DFT results

| crystal | case | method | remark | thermodynamic threshold energy at 0 K [eV] |
|---|---|---|---|---|
| the gas-phase dissociative electron attachment e⁻ + ZrF4(py) → ZrF4⁻ + pyridine | py: pyridine | ωB97M-V//ωB97X-D3(BJ) | not checked against measurements | 0.51 |
| gas-phase dissociative electron attachment e⁻ + Ge(CH2SiMe3)Cl3 → Ge(CH2SiMe3)Cl2 + Cl⁻ | - | r²SCAN-D4//ωB97X-D3(BJ) | not checked against measurements | 0.33 |
| the gas-phase dissociative ionization e⁻ + ScBr2(NH2) → ScBr(NH2)⁺ + Br + 2 e⁻ | - | B2GP-PLYP-D3(BJ)//ωB97X-D3(BJ) | not checked against measurements | 11.14 |
| dissociation of an isolated SiHCl2 molecule into SiHCl and Cl⁻ upon capture of a free electron | - | ωB97M-V//ωB97X-D3(BJ) | not checked against measurements | -0.34 |
| gas-phase dissociative electron attachment e⁻ + MoCl(PMe3)2 → MoCl(PMe3)⁻ + PMe3 | - | B2GP-PLYP-D3(BJ)//ωB97X-D3(BJ) | not checked against measurements; spin-contaminated; an electronic state is unsure | 1.03 |
| gas-phase dissociative electron attachment e⁻ + SiMe(NMe2)3 → SiMe(NMe2)2 + NMe2⁻ | - | PBE0-D3(BJ)//ωB97X-D3(BJ) | not checked against measurements | 3.55 |
| the gas-phase ion-pair formation e⁻ + SiHBrI2 → SiHBrI⁺ + I⁻ + e⁻ | - | r²SCAN-D4//ωB97X-D3(BJ) | not checked against measurements | 7.50 |
| gas-phase dissociative ionization e⁻ + VMe3 → VMe2⁺ (rearranged) + CH3 + 2 e⁻ | - | B2GP-PLYP-D3(BJ)//ωB97X-D3(BJ) | not checked against measurements | 8.64 |